Computed values

Ga2AlP2As in Fmmm by DFT (r2SCAN) -> lattice constant a 5.163 Å, lattice constant b 5.176 Å, lattice constant c 15.48 Å, density 4.871 g/cm³, mean distance to the nearest neighbour 2.539 Å, mean distance from As to its 6 nearest neighbours 2.615 Å
AuCu2In in I-4m2 by DFT (r2SCAN) -> lattice constant a 3.914 Å, lattice constant c 8.025 Å
CuLa3 in Pnma, Co_Cu, 12.5% Co by DFT (r2SCAN) -> lattice constant a 7.161 Å, lattice constant b 10.37 Å, lattice constant c 6.739 Å, mean distance from the doped site to its 6 nearest neighbours 2.839 Å, change in volume per atom -0.679 %
AsCdGaS in R3m by hybrid DFT (HSE06) -> lattice constant a 4.062 Å, lattice constant c 20.22 Å, density 4.984 g/cm³, mean distance to the nearest neighbour 2.424 Å, mean distance from Ga to its 4 nearest neighbours 2.435 Å
Ca2In8Sn in Cmmm, Pb substituting for In (site 3 of 3), 1 in 24 by DFT (r2SCAN) -> lattice constant a 6.597 Å, lattice constant b 6.607 Å, lattice constant c 13.76 Å, mean distance from the doped site to its 10 nearest neighbours 3.340 Å, change in volume per atom 0.572 %
O4Sr5 in I4/m by DFT (r2SCAN) -> lattice constant a 8.327 Å, lattice constant c 5.234 Å
glaserite-type K3O8V2Y, Cl_O (2-fold site), 4.17% Cl by DFT (r2SCAN) -> lattice constant a 5.921 Å, lattice constant c 7.756 Å, mean distance from the doped site to its nearest neighbour 2.257 Å, change in volume per atom 2.864 %
Ga3Al2PAs4 in Cm by hybrid DFT (HSE06) -> lattice constant a 20.72 Å, lattice constant b 3.988 Å, lattice constant c 5.637 Å, density 4.399 g/cm³, mean distance to the nearest neighbour 2.424 Å, β of the conventional cell 105.8 °
Au3BiPd12 in P4/mmm, Ag_Pd (site 3 of 5), 1 in 24 by DFT (r2SCAN) -> lattice constant a 4.022 Å, lattice constant c 15.83 Å, mean distance from the doped site to its 12 nearest neighbours 2.834 Å, change in volume per atom 0.422 %
Nb4O12Sr3 in Im-3 by DFT (r2SCAN) -> lattice constant a 7.994 Å
Al2Mo4TaW in R-3m by DFT (r2SCAN) -> lattice constant a 4.456 Å, lattice constant c 21.87 Å, density 10.63 g/cm³, mean distance to the nearest neighbour 2.707 Å, shortest distance between two atoms 2.691 Å
Mg4PtSi2 in R-3m by DFT (r2SCAN) -> lattice constant a 4.398 Å, lattice constant c 25.24 Å
Ta5Rh in P4/mmm by DFT (r2SCAN) -> lattice constant a 3.255 Å, lattice constant c 9.762 Å
SrCa3Cu4 in P3m1 by DFT (r2SCAN) -> lattice constant a 4.163 Å, lattice constant c 14.80 Å
Pb2Sn2Se3Te in Pmmm by DFT (r2SCAN) -> lattice constant a 4.373 Å, lattice constant b 6.221 Å, lattice constant c 8.740 Å
GeIr2LaP in Cmme, Pb_Ge, 1 in 6 by DFT (r2SCAN) -> lattice constant a 5.901 Å, lattice constant b 5.908 Å, lattice constant c 10.32 Å, mean distance from the doped site to its 4 nearest neighbours 2.701 Å, change in volume per atom 1.952 %